[HSE06 hybrid DFT] Zr2Pt2GaBi [I-42d], (112) face, outermost layer Zr, subsurface Zr and Pt, from the bulk band edges: ionization potential = 3.70 eV
[HSE06 hybrid DFT] Na2VO(P2O7) [P21/c], (110) face, outermost layer O, subsurface O and O, from the bulk band edges: ionization potential = 8.29 eV
[r2SCAN meta-GGA] 4M-YSeF, (10-1) face, outermost layer Se (out of YSe), subsurface F, from the bulk band edges: ionization potential = 5.96 eV
[HSE06 hybrid DFT] Rb2S5 [P212121], (010) face, outermost layer half a layer of Rb2S2, subsurface S, S, S, RbS, RbS, S, S, S and Rb2S2, from the bulk band edges: ionization potential = 5.00 eV
[HSE06 hybrid DFT] GaAl2N3 [Cm], (111) face, outermost layer Al3N3, subsurface Ga2AlN3, from the bulk band edges: ionization potential = 6.59 eV
[r²SCAN+U] Zn2Mo3O8 [P63mc], (11-20) face, outermost layer O, subsurface half a layer of O and Mo, from the bulk band edges: ionization potential = 6.01 eV [measured: Zn2Mo3O8 (P63mc): ionisation energy 6.3 eV (polycrystalline film, unintentionally n-type)]
[r²SCAN+rVV10] Sr5Bi2O2 [P4/mmm], (101) surface, ending in half a plane of Bi over Sr, from the bulk band edges: ionization potential = 3.57 eV
[r2SCAN meta-GGA] β-SnF2 [P212121], (001) surface, ending in F over Sn, from the bulk band edges: ionization potential = 5.94 eV
[HSE06 hybrid DFT] La2Se2S [Cmc21], (010) face, outermost layer Se, subsurface La, from the bulk band edges: ionization potential = 6.12 eV
[HSE06 hybrid DFT] monoclinic Cu2GeS3, (11-1) face, outermost layer 2 S, subsurface 2 Cu, from the bulk band edges: ionization potential = 5.51 eV
[r2SCAN meta-GGA] Cs3MgH5 [I4/mcm], (110) face, outermost layer Cs, subsurface 2 H, from the bulk band edges: ionization potential = 3.15 eV
[HSE06 hybrid DFT] MgGe2O5 [P-1], (100) surface, ending in O over Mg, from the bulk band edges: ionization potential = 8.83 eV
[HSE06 hybrid DFT] ZnN4H8Te [P21], (001) face, outermost layer H, subsurface H (out of HTe), NH (out of N2H3), N, half a layer of H, NH2 (out of N2H3), H, Te (out of HTe) and Zn, from the bulk band edges: ionization potential = 4.65 eV
[HSE06 hybrid DFT] CuInTe2 [I-42d], (001) face, outermost layer half a layer of Te, subsurface CuIn, from the bulk band edges: ionization potential = 4.68 eV
[r²SCAN+rVV10] ZrS3 [P21/m], (001) face, outermost layer 2 S, subsurface Zr, from the bulk band edges: ionization potential = 6.28 eV
[r2SCAN meta-GGA] Cu2ScO4 [I41/a], (101) face, outermost layer O, subsurface O and 3 Cu, from the bulk band edges: ionization potential = 6.83 eV